We ran r²SCAN+rVV10 on monoclinic Br₆InLaRb₂ [P2₁/c, #14] and found that its convex hull distance ΔE_hull is 63 meV per atom, its atomization energy per atom is 3.58 eV per atom and its calculated density is 3.95 g/cm^3. We ran r²SCAN+rVV10 on Li4PrEr3Te8 [R-3m] (remark: 4f levels left out) and found that its convex hull distance ΔE_hull is 9 meV per atom, its calculated density is 6.15 g/cm^3 and its E_form (SOC) is -1.494 eV per atom.